Computed values

With r²SCAN, we obtain for Mn$_2$Be$_2$Al (No. 139) a maximum on-site magnetic moment of 3.35 μB, a μ_0M_s of 0.00 T, an absolute DOS spin polarization at E$_F$ of 0.0 % and an energy by which FM order is favored over the best competing order of -141 meV per magnetic atom. Calculations on Mn5B3 (I4/mcm) with GGA-PBE yield a maximum on-site magnetic moment of 1.44 μB, a μ_0M_s of 1.14 T, an absolute DOS spin polarization at E$_F$ of 29 % and an energy by which FM order is favored over the best competing order of 34 meV per magnetic atom. With r²SCAN, we obtain for KLiNiO$_2$ (No. 129) a maximum on-site magnetic moment of 1.33 μB, a μ_0M_s of 0.00 T and an energy by which FM order is favored over the best competing order of -7 meV per magnetic atom. With r²SCAN, we obtain for UCo2 (Fd-3m) a maximum on-site magnetic moment of 1.37 μB, a μ_0M_s of 0.23 T, an absolute DOS spin polarization at E$_F$ of 20 % and an energy by which FM order is favored over the best competing order of 76 meV per magnetic atom. Calculations on Cs$_2$KOsO$_6$ (No. 63) with r²SCAN (remark: the magnetic order is undecided) yield a maximum on-site magnetic moment of 0.80 μB, a μ_0M_s of 0.06 T and an energy by which FM order is favored over the best competing order of 0.0 meV per magnetic atom. Calculations on NaZr$_2$VF$_{11}$ (No. 12) with r²SCAN yield a maximum on-site magnetic moment of 2.24 μB, a μ_0M_s of 0.00 T and an energy by which FM order is favored over the best competing order of -1 meV per magnetic atom. Calculations on Eu$_2$MgCl$_6$ (No. 147) with r²SCAN yield a maximum on-site magnetic moment of 6.89 μB, a μ_0M_s of 0.77 T and an energy by which FM order is favored over the best competing order of 0.0 meV per magnetic atom. Calculations on Mn$_2$VO$_4$ (No. 36) with r²SCAN yield a maximum on-site magnetic moment of 4.12 μB, a μ_0M_s of 0.00 T and an energy by which FM order is favored over the best competing order of -46 meV per magnetic atom.